DFT results

- substitutional Br at the Si site 4.2 Å below the Ru/Si-terminated CsCl-type RuSi(110) surface: BEEF-vdW on rescaled rev-vdW-DF2 geometries (remark: the same calculation in rev-vdW-DF2 missed its lab check on pure metals) incorporation energy of Br in place of Si (Br supplied by gaseous HBr minus ½ H2, displaced atom going to crystalline Si) 5.20 eV
- gas-phase dissociative electron attachment e⁻ + GeH2(py) → GeH(py)⁻ + H, py: pyridine: r2SCAN-D4//ωB97X-D3(BJ) (remark: not checked against measurements) thermochemical reaction threshold ΔE(0 K) 1.92 eV
- fcc Cu, interstitial hydrogen diffusion, path: the lowest for long-range travel: PBEsol (remark: this method missed its lab check) migration energy Em at ΔV/V0 = -1.5% (hydrostatic) 0.422 eV, migration energy Em at ΔV/V0 = +1.5% (hydrostatic) 0.381 eV, activation energy for migration in the most favorable orientation, (111) biaxial strain of -2% 0.410 eV, activation energy for migration in the most favorable orientation, (111) biaxial strain of +2% 0.316 eV, activation energy for migration in the most favorable orientation, uniaxially stressed along [100] to -1% strain 0.403 eV, activation energy for migration in the most favorable orientation, uniaxially stressed along [100] to +1% strain 0.398 eV
- V_O in amorphous In-Ga-Zn-O (In:Ga:Zn = 2:3:1 at. ratio), mean over sites: r2SCAN + transition-state theory (remark: a learned potential made the glass; not checked against measurements) log10(k/s⁻¹) for the lowest-barrier vacancy jump at 100 °C, q = +2 4.2, log10(k/s⁻¹) for the lowest-barrier vacancy jump at 250 °C, q = +2 6.7, log10(k/s⁻¹) for the lowest-barrier vacancy jump at 400 °C, q = +2 8.0
- HCN_ad → CH_ad + N_ad on TaN(10-11) (ε phase, N termination): RPBE//rev-vdW-DF2 (remark: the barrier may be too low, as DFT didn't follow the whole path) barrier height from the adsorbed reactant to the transition state 2.03 eV, ETS relative to the gas-phase reactant -0.42 eV
- adsorbed tantalum cluster of 3 atoms on the clean W-terminated WC(0001) surface, lowest form found, unreacted with the surface: PBEsol (remark: the same calculation in r2SCAN+rVV10 missed its lab check) binding energy per atom relative to isolated adatoms (positive = bound) 0.68 eV, binding energy of one atom to the rest of the adsorbed cluster, relative to an isolated adatom (positive if bound) 1.28 eV, formation energy per atom relative to the bulk metal 1.10 eV, average binding energy per atom of the supported cluster, free-atom reference (positive = bound) 7.84 eV
- diamond cubic Si in Fd-3m, C on Si's site next to Zn on Si's site, charge 0, spin 1, about C3v symmetry, nucleus: C with 3 Si at 1.95 Å and 1 Zn at 2.08 Å, part of the defect, 4.04 Å from the atom with the most spin: r2SCAN on HSE06 geometries ∫(ρ↑ − ρ↓) dV over the atom's Voronoi cell 0.016 electrons
- amorphous oxide of In and Zn in the atomic ratio 1:5, O atom (bonded to 4 Zn; 3.43 Å from the defect) at interstitial H (charge -1; as H on metal; nearest metals Zn at 1.6 Å, Zn at 1.7 Å, Zn at 2.4 Å, Zn at 2.6 Å and Zn at 3.1 Å): r2SCAN (remark: such values missed their lab check; a learned potential made the glass; usually not the lowest form at this charge) ¹⁷O NMR quadrupolar coupling parameter C_Q -2.35 MHz, EFG tensor asymmetry 0.01
- tetragonal (P42/nmc) ZrO2 with Gd on 3.12% of the cation sites, Sc on 3.12% of the cation sites and compensating vacancies on 1.56% of the O sites, stress-free, one quasi-random Zr30GdScO63 cell: r2SCAN+rVV10 ECN of Gd 7.8, mean bond length around Gd 2.346 Å, ECN of Zr 6.7, mean bond length around Zr 2.157 Å, ECN of Sc 6.0, mean bond length around Sc 2.140 Å
- gas-phase ion-pair dissociation e⁻ + C2F4 → C2F3⁺ + F⁻ + e⁻, parent molecule: tetrafluoroethylene: B2GP-PLYP-D3(BJ)//ωB97X-D3(BJ) (remark: not checked against measurements; a ground state's spin is unsure) thermochemical reaction threshold ΔE(0 K) 11.95 eV
- amorphous In-Ga-Zn-O (In:Ga:Zn = 2:1:2), In atom (bonded to 6 O at 2.13 to 2.46 Å), defect-free, quenched sample 1: LAK on r2SCAN geometries (remark: such values missed their lab check, which had only other elements; a learned potential made the glass) ¹¹⁵In nuclear quadrupole coupling constant (C_Q) 121 MHz
- a-InGaZnO4, surface OH number density = 6.9 per nm², etch step *Zn + *OH + HCl(g) → *Zn-Cl + H2O(g) (HCl turning OH into H2O, with its Cl going to Zn), 1.16 nm² cell: r2SCAN+rVV10 (remark: not checked against measurements; one patch of a glass that a learned potential made; the surface is metastable, as it has a lower form) E_rxn at the best site found, isolated reactants to isolated products -0.83 eV
- Cd-substituted polar orthorhombic ZrO2 with Cd on 6.25% of cation sites and 3.12% of the O sites vacant to compensate it, stress-free, one quasi-random Zr30Cd2O62 cell, single domain, axis 1 the long one and 3 along the polarization as counted from fluorite: r2SCAN+rVV10 (remark: not checked against measurements) piezoelectric stress coefficient e33 -1.26 C/m², piezoelectric stress coefficient e31 -1.10 C/m², piezoelectric stress coefficient e32 -1.72 C/m², piezoelectric stress coefficient e15 -0.12 C/m², piezoelectric stress coefficient e24 0.61 C/m²
- gas-phase negative ion formation via e⁻ + TiCl3(OH) → TiCl2(OH)⁻ + Cl: B2GP-PLYP-D3(BJ)//ωB97X-D3(BJ) (remark: not checked against measurements; a structure keeps a stray imaginary mode) thermochemical reaction threshold ΔE(0 K) 2.70 eV
- gaseous MnMe(CO)3⁺, sextet, cation of: tricarbonyl(methyl)manganese: PBE0-D3(BJ)//ωB97X-D3(BJ) (remark: a ground state's spin is unsure) quartet-state electronic energy with respect to the sextet state 0.23 eV
- fourth transition state in the aqueous cleavage of the Si-N bond of Si(NH2)3-N(SiH3)2 (a cluster model of silicon nitride) by HF with H3O⁺, 3 further explicit waters, etchant at 1 mol/L, its parts already together, associative path; at this point: Si-F forms: B3LYP-D4/C-PCM distance between the central Si and the leaving N 1.729 Å, magnitude of the unstable-mode frequency 111 1/cm, interatomic distance r(Si-F) for the developing bond 2.739 Å, angle of the bond being formed to the leaving-group bond 169 deg